[r2SCAN+rVV10] Pd4S in P-421c: formation energy per atom = -0.23 eV atom⁻¹ [experiment: formation enthalpy = -67 kJ/mol (298 K)]
[r2SCAN] La18Mn8GaSb36 in #5: shear modulus of elasticity = 29 GPa, Young's modulus = 74 GPa
[r2SCAN+D4] Lu2O2S in #164: crystal density = 9.02 g/cm³, decomposition energy ΔEd (compound minus competing phases) = -101 meV per atom [experiment: density = 9.02 g/cm³ (hexagonal)]
[the study of adsorption in HSE06 (starting from r2SCAN's structures)] Ca2Pd6P3 in P-62m, (10-10) surface: HSE06 adsorption energy of OH = -1.07 eV, energy of oxygen adsorption with the Heyd–Scuseria–Ernzerhof (HSE06) functional = -0.97 eV, atomic oxygen adsorption energy minus OH adsorption energy with the HSE06 hybrid functional = 0.10 eV